Crystal  Space group  System  Theory  (+1/0) CTL above the VBM [eV]  (+1/0) CTL below the CBM [eV]  (0/-1) CTL above the VBM [eV]  (0/-1) CTL below the CBM [eV]
Cu₂InBSe₄  I-4  Sn on the In site (SnIn)  DD-RSH-CAM  1.45  0.67  1.71  0.41